Simulation summary

We ran DFT-PBEsol on neutral Te on the S site in a sheet of WHfSTe3 (calculated in a cell of 36 atoms) (remark: doubtful) and found that its vacuum work function is 4.9 eV.